Calculated properties

Formula, Space group, System, Theory, Remark, Principal ¹³⁹La hyperfine value (smallest in size) [MHz], Principal ¹³⁹La hyperfine value (middle in size) [MHz], Principal ¹³⁹La hyperfine value (largest in size) [MHz]
hexagonal La2O3, P-3m1, "La-site Sb (SbLa), charge +1, spin 1/2, about C3v symmetry, nucleus: La with 7 O at 2.38 to 2.78 Å, 5.3 Å from the atom with the most spin, mean of 3 alike", hybrid DFT (HSE06), this charge is never the stable one; the isotropic part lacks core polarization, 6.26, 6.31, 6.90